GGA-PBEsol gives a neutral Sn monovacancy (V_{Sn}) (site 3 of 3) in SnInNi2 (Pmm2) (24-atom cell, chemical potentials of the pure elements) an E_f of 1.96 eV.

r²SCAN gives a neutral Mg monovacancy (V_{Mg}) in Zn3Pd4Mg (P4/mmm) (cell size N_atoms = 32) a mean radial displacement of the defect's first coordination shell (positive outward) of -0.046 Å and a largest displacement magnitude among host-lattice atoms of 0.059 Å.

r²SCAN gives a N substitutional on O (N_{O}) in a sheet of SnO (N doping level: 12.5%) a thickness t measured between outermost atomic centres of 2.437 Å, a mean distance between the dopant and its 4 nearest neighbours of 2.196 Å and a change in the in-plane area per atom of 1.441 %.

GGA-PBEsol gives a (100) slab of CuFrO2 (Cmcm) (thickness t = 11.0 Å) an ionization potential of 3.52 eV.

HSE gives a (10-11) slab of ZnCuBa2 (P6_3/mmc) (thickness t = 11.2 Å) a WF of 2.24 eV.

HSE12s+SOC predicts that an In substitutional on Ir (In_{Ir}) in Al3Ir (P6_3/mmc) (In doping level: 25%) has a near-Fermi-level density of states (DOS, window half-width ≈ 0.4 eV) of 0.180 states/eV per atom.

r²SCAN gives a (001) slab of Sn6Ru4Ca (I-42m) (thickness t = 9.8 Å) an avg. NN distance rNN of 2.669 Å, a geometric slab thickness excluding atomic radii of 8.864 Å and a closest atom–atom distance of 2.593 Å.

r²SCAN gives neutral O at an interstitial site (O_{i}) in Pt3Sr (R-3m) (cell size N_atoms = 36) a near-Fermi-level density of states (DOS, window half-width ≈ 0.4 eV) of 0.523 states/eV per atom.